According to PET-OMat-S (machine-learned potential), In2Cu2PbMg2 in No. 12 (remark: doubtful: the cell and its end members may not have kept one structure) has an excess enthalpy over a mechanical mixture of Cmmm Mg3Cu2In2 and Cmmm Pb3Cu2In2 of -14.98 meV atom⁻¹.